Calculated properties

Calculations on N_O in low-density a-InGaZnO$_4$ (5.24 g/cm³) (on a fourfold-coordinated O site with Zn (2.02, 2.04 Å) and In (2.22, 2.23 Å) neighbors in the defect-free host) with r2SCAN (remark: a learned potential made the glass; not checked against measurements, and a related check on crystals missed; the RPA puts such levels lower in energy; one site in one model; includes a lasting rearrangement of the glass) yield a transition level below conduction band (+1/-1) of 0.80 eV.